DFT results

At the DFT-r2SCAN level, IrAsO4 (space group I41md) shows a reflectivity for light of wavelength 450 nm of 22 %, a reflectivity for light of wavelength 550 nm of 21 %, a reflectivity for light of wavelength 633 nm of 21 % and a reflectivity for light of wavelength 650 nm of 21 %.